Simulation summary

We ran PET-OMat-S (machine-learned potential) on Rh8Pd (I4/mmm) and found that its formation energy is 0.03 eV/atom.
We ran SCAN+rVV10 on orthorhombic Ti6AlInO2 (Amm2) (remark: doubtful: it includes the strain energy of another functional's geometry) and found that its formation energy is -1.39 eV/atom.
When monoclinic BiIn3Se6 (P21/m) is calculated with r2SCAN, the formation energy is -0.60 eV/atom.
We ran r2SCAN on monoclinic Y2PdGe (P21/m) and found that its formation energy is -1.00 eV/atom.